First-principles data

According to r2SCAN+rVV10, the reaction C5H13O3Si* + H2 → C5H14O3Si + H* at a full inhibitor layer of trimethoxy(propyl)silane (bound by Si(nPr)(OMe)3 + H* → SiC5H13O2* + CH4O; 2.0 per nm²) on amorphous WO3 with 4.1 × 10¹⁴ OH/cm² (model of W native oxide) (simulation cell cross-section 1.46 nm²) (remark: this method missed its lab check on layers' densities and losses; one patch of a glass that a learned potential made; the reference surface relaxed to a lower form) has a saddle-point energy relative to the isolated reactants of 2.03 eV, a reaction energy from the separated reactants to the adsorbed products of 1.41 eV, an overall reaction energy, separated reactants to separated products of 2.27 eV and an E_des of the gaseous product of 0.86 eV.

According to ωB97M-V//r2SCAN+rVV10, the reaction O-H* + InMe3 → O-InMe2* + CH4 (InMe3 = trimethylindium) at a full inhibitor layer of aniline (bound by aniline + OH* → C6H6N* + H2O; 4.5 per nm²) on OH-terminated amorphous Al2O3 (7.2 OH nm⁻²) (simulation cell cross-section 1.11 nm²) (remark: not checked against measurements; one patch of a glass that a learned potential made; the slab has a lower form) has a saddle-point energy relative to the isolated reactants of 0.81 eV, a ΔE‡ (from the adsorbed state) of 1.35 eV, a change in transition-state energy due to the inhibitor (inhibited − uninhibited, most favorable site on each) of 1.58 eV, a reaction energy from the separated reactants to the adsorbed products of -0.11 eV and an overall reaction energy, separated reactants to separated products of -1.71 eV.

According to transition-state theory on r2SCAN+rVV10, the reaction O-H* + Ru(EtCp)2 → O-Ru(EtCp)* + EtCpH (Ru(EtCp)2 = bis(ethylcyclopentadienyl)ruthenium) at a full inhibitor layer of 1,2,4-triazole (bound by triazole + OH* → C2H2N3* + H2O; 3.4 per nm²), less one molecule per cell, on OH-terminated amorphous SiO2 (4.1 OH nm⁻²) (1.45 nm² supercell, gas pressure 10 Pa) (remark: not checked against measurements; one patch of a glass that a learned potential made; the slab has a lower form; with estimated vibrations) has a common logarithm of k_des in s⁻¹ for the volatile product at 250 °C of 9.3.

At the transition-state theory on optB88-vdW//r2SCAN+rVV10 level, Mo(CO)6 adsorbed on a full inhibitor layer of iodoethane (bound by EtI → C2H5* + I*; 2.6 per nm²), less one molecule per cell, on clean (110) surface of molybdenum (simulation cell cross-section 1.54 nm²) (remark: not checked against measurements; it binds more strongly between the inhibitors; with estimated vibrations) shows an Arrhenius activation energy of molecular desorption at 250 °C of 0.82 eV, a log10(k_des/s⁻¹) for molecular desorption at 150 °C of 10.8 and a log10(k_des/s⁻¹) for molecular desorption at 250 °C of 12.7.

According to optB88-vdW//r2SCAN+rVV10, the reaction C4H7O* → C4H6O + H* at a full inhibitor layer of butanal (bound by butanal → C4H7O* + ½ H2; 5.4 per nm²) on clean (111) surface of platinum (simulation cell cross-section 1.67 nm²) (remark: r2SCAN+rVV10 missed its lab check on layers' densities and losses; other bonds change too; the reference surface relaxed to a lower form) has an E_rxn, separated final state of 2.08 eV and an E_des of the gaseous product of 1.61 eV.

According to optB88-vdW//r2SCAN+rVV10, the reaction Si(OH)(OtBu)3 → C12H27O4Si* + H* (by C-H scission; Si(OH)(OtBu)3 = tris(tert-butoxy)(hydroxy)silane) on clean (111) surface of copper (simulation cell cross-section 1.48 nm²) (remark: not checked against measurements) has a reaction energy from the separated reactants to the adsorbed products, with the surface annealed of -0.21 eV.

According to transition-state theory on optB88-vdW//r2SCAN+rVV10, MoO2Cl2 adsorbed on a full inhibitor layer of bis(dimethylamino)dimethylsilane (bound by SiMe2(NMe2)2 + H* → SiC4H12N* + C2H7N; 1.7 per nm²) on amorphous HfO2 with 6.7 OH per nm² (1.19 nm² cell, gas at 10 Pa) (remark: not checked against measurements; one patch of a glass that a learned potential made; with estimated vibrations) has a lg θeq for molecular adsorption at 400 °C, with no reactions considered of -1.9.

According to transition-state theory on rev-vdW-DF2//r2SCAN+rVV10, the reaction O-H* + Ru(tmm)(CO)3 → O-Ru(CO)3(tmm·H)* (Ru(tmm)(CO)3 = tricarbonyl(trimethylenemethane)ruthenium) at a full inhibitor layer of (dimethylamino)trimethylsilane (bound by SiMe3(NMe2) + H* → SiC3H9* + C2H7N; 3.3 per nm²), less one molecule per cell, on Si0.5Ge0.5(100) terminated with OH on the Si atom and H on the Ge atom of every dimer, on alternate sides of the row (1.22 nm² supercell, gas pressure 10 Pa) (remark: not checked against measurements; one random arrangement of the alloy; the product can fall back, so it assumes a further step that takes 1 s; with estimated vibrations) has a lg(r_net / s⁻¹) per site, competing pathways excluded, T = 150 °C of -16.7, a lg(r_net / s⁻¹) per site, competing pathways excluded, T = 250 °C of -16.3 and a lg(r_net / s⁻¹) per site, competing pathways excluded, T = 350 °C of -16.0.

At the rev-vdW-DF2//r2SCAN+rVV10 level, the reaction PH2(tBu) → PH(tBu)* + H* (PH2(tBu) = (tert-butyl)phosphine) on Ge(100)-2×1:H, with a single H on every dimer atom (simulation cell cross-section 1.28 nm²) (remark: r2SCAN+rVV10 missed its lab check on barriers) shows a ΔE‡ (from the adsorbed state) of 0.93 eV and a saddle-point energy relative to the isolated reactants of 0.62 eV.

At the r2SCAN+rVV10 level, the reaction [C2H5S]* + Mo(CO)6 → [C2H5S]Mo(CO)5* + CO at a full inhibitor layer of ethanethiol (bound by EtSH → C2H5S* + ½ H2; 5.0 per nm²), less one molecule per cell, on clean TiN(100) (simulation cell cross-section 1.78 nm²) (remark: not checked against measurements) shows a saddle-point energy relative to the isolated reactants of 0.33 eV and a ΔE‡ (from the adsorbed state) of 1.05 eV.

At the r2SCAN+rVV10 level, the reaction N-H* + Hf(MeCp)2Me(OMe) → N-Hf(MeCp)2(OMe)* + CH4 (Hf(MeCp)2Me(OMe) = methoxo(methyl)bis(methylcyclopentadienyl)hafnium) on Si(100)-(2×1), with one NH2 and one H on each dimer, and every NH2 on the same side of the row (1.18 nm² cell) shows a d_Hf-N (new bond, product state) of 2.11 angstrom.

According to transition-state theory on optB88-vdW//r2SCAN+rVV10, tricarbonyl(trimethylenemethane)ruthenium adsorbed on a full inhibitor layer of (dimethylamino)trimethylsilane (bound by SiMe3(NMe2) → SiC3H9* + C2H6N*; 1.2 per nm²), less one molecule per cell, on (2×1) oxygen-covered W(110) surface (½ ML in threefold sites) (simulation cell cross-section 1.70 nm²) (remark: not checked against measurements; with estimated vibrations) has an Arrhenius activation energy of molecular desorption at 250 °C of 0.76 eV, a log10(k_des/s⁻¹) for molecular desorption at 150 °C of 8.5, a log10(k_des/s⁻¹) for molecular desorption at 250 °C of 10.3 and a log10(k_des/s⁻¹) for molecular desorption at 350 °C of 11.4.

According to transition-state theory on optB88-vdW//r2SCAN+rVV10, the reaction [C6H5N]H* + HfCl4 → [C6H5N]HfCl3* + HCl at a full inhibitor layer of aniline (bound by aniline → C6H6N* + ½ H2; 3.4 per nm²) on bare WC(0001), W termination (0.88 nm² supercell, gas pressure 10 Pa) (remark: not checked against measurements; from a constrained structure, not a true saddle; the layer has a lower form; the products lie above the transition state; with estimated vibrations) has a log k (base 10, k in s⁻¹) for the surface reaction from the adsorbed state at 250 °C of 1.0.

At the transition-state theory on r2SCAN+rVV10 level, the reaction Ru(dmpd)* + H2 → RuH* + Hdmpd on Cu2O(100) with 5.6 bridging OH per nm² (a model of copper's native oxide), carrying the product of O-H* + Ru(dmpd)2 → O-Ru(dmpd)* + Hdmpd (1.43 nm² supercell, gas pressure 10 Pa) (remark: not checked against measurements; a bond of the adsorbed molecule is much longer than in the gas; a spin crossing wasn't calculated; the precursor's own reaction is doubtful; the reference surface relaxed to a lower form) shows an Arrhenius activation energy referenced to the adsorbed state at 250 °C of 0.15 eV, a log10 A (s⁻¹), reaction from the adsorbed state, 250 °C of 13.3, a log k (base 10, k in s⁻¹) for the surface reaction from the adsorbed state at 250 °C of 11.9 and a log10(r_fwd / s⁻¹) per site at 250 °C, reverse reaction neglected of 2.9.

According to transition-state theory on ωB97M-V//r2SCAN+rVV10, the reaction MoOF3* + H2 → MoHOF2* + HF on amorphous MoO3 with a surface OH density of 4.1 per nm², a proxy for native molybdenum oxide, with the product of O-H* + MoOF4 → O-MoOF3* + HF in place (1.46 nm² supercell, gas pressure 10 Pa) (remark: not checked against measurements; from a constrained structure, not a true saddle; one patch of a glass that a learned potential made; the precursor's own reaction is doubtful; with estimated vibrations) has a log10 of the reaction probability per impingement at T = 250 °C of -15.7.

According to HSE06-D3(BJ)//r2SCAN+rVV10, the reaction O-H* + Hf(NMe2)4 → O-Hf(NMe2)3* + HNMe2 (with further changes of bonds; Hf(NMe2)4 = tetrakis(dimethylamido)hafnium) on GaN(0001) with 75% of the surface Ga atoms bearing OH and 25% bearing H2O (simulation cell cross-section 1.05 nm²) (remark: not checked against measurements; other bonds change too; the polar slab has an unscreened field; the slab has a lower form) has an overall reaction energy, separated reactants to separated products of -4.02 eV.

At the transition-state theory on r2SCAN+rVV10 level, the reaction Ru(EtCp)2 → Ru(EtCp)* + EtCp* (Ru(EtCp)2 = bis(ethylcyclopentadienyl)ruthenium) at a full inhibitor layer of (dimethylamino)trimethylsilane (bound by SiMe3(NMe2) → SiC5H14N* + ½ H2; 0.9 per nm²) on clean (010) surface of orthorhombic NiSi (Pnma, b < a and b < c) (1.13 nm² supercell, gas pressure 10 Pa) (remark: not checked against measurements; from a constrained structure, not a true saddle; the slab has a lower form; with estimated vibrations) shows an Arrhenius activation energy referenced to the adsorbed state at 250 °C of 1.77 eV, a log10 A (s⁻¹), reaction from the adsorbed state, 250 °C of 13.0, a log k (base 10, k in s⁻¹) for the surface reaction from the adsorbed state at 250 °C of -4.0, a log10(k_rev/s⁻¹) at 250 °C of -8.4 and a log10 of the reaction probability per impingement at T = 250 °C of -12.2.

At the optB88-vdW//r2SCAN+rVV10 level, the reaction Hf(NMe2)4 → Hf(NMe2)3* + NMe2* (Hf(NMe2)4 = tetrakis(dimethylamido)hafnium) on bare TaN(100), cubic phase, distorted (simulation cell cross-section 1.54 nm²) (remark: r2SCAN+rVV10 missed its lab check on barriers; a structure isn't fully relaxed; includes a rearrangement of the surface; its electronic state is in doubt; the ideal slab's distortion is peculiar to this cell) shows a ΔE‡ (from the adsorbed state) of 0.90 eV.

According to transition-state theory on HSE06-D3(BJ)//r2SCAN+rVV10, the reaction MoCl5 → MoCl4* + Cl* at a full inhibitor layer of ethanol (bound by EtOH + OH* → C2H5O* + H2O; 4.5 per nm²) on hydroxylated monoclinic ZrO2(-111), with 4.5 bridging OH per nm² (1.33 nm² cell, gas at 10 Pa) (remark: not checked against measurements; from a constrained structure, not a true saddle; in the adsorbed product the ligand only bridges to the surface; no saddle was found; the product can fall back, so it assumes a further step that takes 1 s; with estimated vibrations) has a lg(r_net / s⁻¹) per site, competing pathways excluded, T = 250 °C of 0.1, a lg(r_net / s⁻¹) per site, competing pathways excluded, T = 400 °C of -3.0 and a lg(r_net / s⁻¹) per site, competing pathways excluded, T = 550 °C of -5.0.

At the transition-state theory on r2SCAN+rVV10 level, the reaction Mo(NMe2)2(NMe2·H)* + H2 → MoH(NMe2)(NMe2·H)* + HNMe2 on amorphous Ta2O5 with 4.7 OH per nm², carrying the product of O-H* + Mo(NMe2)4 → O-Mo(NMe2)3* + HNMe2 (with further changes of bonds) (1.27 nm² cell, gas at 10 Pa) (remark: not checked against measurements; one patch of a glass that a learned potential made; the precursor's own reaction is doubtful; the slab has a lower form) shows a lg(r_net / s⁻¹) per site, competing pathways excluded, T = 150 °C of -8.1, a lg(r_net / s⁻¹) per site, competing pathways excluded, T = 250 °C of -6.0, a lg(r_net / s⁻¹) per site, competing pathways excluded, T = 350 °C of -4.6 and a lg(r_net / s⁻¹) per site, competing pathways excluded, T = 450 °C of -3.6.

At the transition-state theory on rev-vdW-DF2//r2SCAN+rVV10 level, bis(cyclopentadienyl)ruthenium adsorbed on β-Si3N4(0001) functionalized with Si-H (6.0 nm⁻²) and NH (6.0 nm⁻²) (1.50 nm² supercell, gas pressure 10 Pa) (remark: not checked against measurements) shows a lg θeq for molecular adsorption at 250 °C, with no reactions considered of -8.3.

At the r2SCAN+rVV10 level, the reaction Ru(C5H5)Et(CO)* + H2 → Ru(C5H5)Et(CO)(H2) (which leaves the surface, with the co-reactant's H-H bond parted) on AlN(0001), with NH2 on three in four of the top Al atoms and NH3 on the rest, carrying the product of RuCpEt(CO)2 → Ru(C5H5)Et(CO)* + CO (1.00 nm² cell) (remark: not checked against measurements; the polar slab has an unscreened field; the precursor's own reaction is doubtful) shows a ΔE‡ (from the adsorbed state) of 0.68 eV, a saddle-point energy relative to the isolated reactants of 0.59 eV, a reaction energy from the separated reactants to the adsorbed products of -0.46 eV, an overall reaction energy, separated reactants to separated products of 0.10 eV and an E_des of the gaseous product of 0.56 eV.

According to transition-state theory on optB88-vdW//r2SCAN+rVV10, the reaction C6H11O* + H2O → C6H12O + OH* at a full inhibitor layer of 3-hexyne (bound by hexyne + H* → C6H11*; 2.8 per nm²) on wz-CoO(0001) with 5.7 bridging OH nm⁻², as a model of the native oxide on cobalt (1.40 nm² supercell, gas pressure 10 Pa) (remark: r2SCAN+rVV10 missed its lab check on layers' densities and losses; a higher saddle may lie on the way; the top comes before the co-reactant splits; this method nearly closes the oxide's gap) has a log10(k_rev/s⁻¹) at 250 °C of 8.7 and a log10 of the reaction probability per impingement at T = 250 °C of -10.1.

According to r2SCAN+rVV10, the reaction O-H* + MoF6 → O-MoF5* + HF (with that O pulled off the surface in the product's settled form) on OH-terminated amorphous InGaZnO4 (6.9 OH nm⁻²) (simulation cell cross-section 1.16 nm²) (remark: one patch of a glass that a learned potential made; other bonds change too; the slab has a lower form) has a d_Mo-O (new bond, product state) of 1.73 angstrom.